DFT results

We ran ωB97M-V//ωB97X-D3(BJ) on the gas-phase dissociative ionization e⁻ + nBuNH2 → NH2CH2CH2 + C2H5⁺ + 2 e⁻ (parent molecule: butylamine) and found that its 0 K thermochemical threshold energy is 11.72 eV.
When the gas-phase dissociative ionization e⁻ + BMeI2 → BMeI⁺ + I + 2 e⁻ is calculated with r2SCAN-D4//ωB97X-D3(BJ) (remark: not checked against measurements), the 0 K thermochemical threshold energy is 10.00 eV.
When Zr5Pb3 in P63/mcm, no. 193 (crystal structure from r2SCAN) is calculated with r2SCAN meta-GGA, the ⟨v_F⟩ is 3.42 ×10⁵ m/s.
We ran r2SCAN meta-GGA on Ru_Al in RuAl in Pm-3m, no. 221 and found that its ΔV_rel, 216-site supercell is 2.4 Å³, its nearest defect atom–Ru distance is 2.60 Å, its Bader charge of the Ru defect atom is 0.07 e and its μ_Ru of the defect atom (local, > 0 if aligned with the cell moment) is 1.42 μ_B.